## HfZr2Al (P4/mmm, #123)
MS2 results
remark: doubtful
⟨vF⟩: 2.811 10⁵ m/s

## CaCd2In (Fm-3m), on the lattice of CaAg2In
LDA results
remark: doubtful
⟨vF⟩: 10.79 10⁵ m/s